First-principles data

| Crystal | Space group | Method | Mean Bader charge (La) [e] | Mean Bader charge (Rh) [e] | Mean Bader charge (Cu) [e] | Mean Bader charge (Ge) [e] |
|---|---|---|---|---|---|---|
| La₂Rh₃CuGe₄ | P-4m2, #115 | DFT (r2SCAN) | 1.59 | -0.88 | -0.13 | -0.10 |